DFT results

At the GGA-PBEsol level, the (010) face of Bi3InS6 (bismuth indium sulfide) [P21/m] (4.0 Å film) shows an electron affinity of 4.2 eV.
At the HSE level, a GaBaSbF(101) slab [P4/nmm] (8.3 Å film) shows an electron affinity of 3.4 eV.
At the rev-vdW-DF2 level, a B3N2P(100) slab [I-4m2] (5.5 Å film) shows an electron affinity of 4.5 eV.
At the GAM level, the (11-20) surface of Cd2Zn2S3Te [R3m] (8.1 Å film) shows an electron affinity of 3.8 eV.
According to HSE, an ordered AgCl0.5Br0.5(100) slab [Fmm2] (11.2 Å film) has an electron affinity of 3.9 eV.
According to r²SCAN+D3(BJ)-ATM, a Cu2Ge3O8(110) slab [C2/m] (9.7 Å film) (remark: not the ground state) has an electron affinity of 5.9 eV.
At the LDA level, the (100) face of YAgSnTe3 (yttrium silver tin telluride) [P21/m] (8.5 Å film) shows an electron affinity of 4.0 eV.
According to r²SCAN+D3(BJ)+SOC, the (111) face of Fr2PdBr6 (francium palladium bromide) [Fm-3m] (6.2 Å film) has an electron affinity of 4.9 eV.
At the MS-PBEl level, a two-dimensional crystal of La2SeF2Cl2 [R-3m] (2 layers) shows an electron affinity of 3.7 eV.
According to LDA, the (11-20) face of KCrOsO6 (potassium chromium osmium oxide) [P312] (7.6 Å film) (remark: not the ground state) has an electron affinity of 5.3 eV.
According to HSE, an AuCsTeSe2(001) slab [C2/c] (3.6 Å film) has an electron affinity of 2.6 eV.
At the HISS level, the (100) face of RbAuSe (rubidium gold selenide) [Cmcm] (10.1 Å film) shows an electron affinity of 2.1 eV.
At the r²SCAN level, an ordered In0.5Al0.5Se(010) slab [Cc] (13.0 Å film) shows an electron affinity of 3.7 eV.
According to r²SCAN, the (110) face of BeZnTe2 (beryllium zinc telluride) [I-42d] (8.3 Å film) has an electron affinity of 3.1 eV.
At the HISS level, an ordered Cd0.75Hg0.25Se(010) slab [Pmn21] (14.9 Å film) shows an electron affinity of 4.6 eV.
According to HISS+SOC, a Ga2Cs2As2O(110) slab [C2/m] (11.4 Å film) has an electron affinity of 1.3 eV.